HSE06-D3(BJ)//r²SCAN+rVV10 run on Si(111), with one OH on each top Si atom, reaction O-H* + MoO2Cl2 → O-MoO2Cl* + HCl (first ligand exchange), 1.15 nm² cell (remark: r2SCAN+rVV10 missed its lab check on barriers) finished: transition-state energy relative to the adsorbed state = 0.89 eV, ΔE‡ measured from the infinitely separated reactants = -0.12 eV, reverse activation energy from the adsorbed products = 0.73 eV, effective energy barrier including the desorption step (largest climb from any state to any later state) = 0.89 eV
RPBE//r²SCAN+rVV10 run on α-cristobalite SiO2(101) with 4.9 single silanols per nm², reaction O-SiH2(NEt2)* + N2O → O-SiH(NEt2)(OH)* + N2 (oxidant's insertion; following O-H* + SiH2(NEt2)2 → O-SiH2(NEt2)* + HNEt2; the grafted Si is bonded to one O of the surface), 1.63 nm² cell (remark: not checked against measurements) finished: transition-state energy relative to the adsorbed state = 1.99 eV, ΔE‡ measured from the infinitely separated reactants = 2.17 eV, reverse activation energy from the adsorbed products = 5.73 eV, effective energy barrier including the desorption step (largest climb from any state to any later state) = 2.17 eV